Simulation summary

Crystal	Space group	System	Method	Result	expt.
cubic SrTiO$_{3}$	Pm-3m	uniaxial strain ε = +0.8% along [110]	DFT-PBE	calculated lowest direct bandgap 2.163 eV	unstrained SrTiO3 (Pm-3m): smallest direct gap 3.74 eV (photoelectrolysis quantum efficiency)
Cs$_{3}$Bi$_{7}$Se$_{12}$	Cm	-	DFT-PBEsol	hole conductivity effective mass (directional harmonic mean) 0.320 m0	-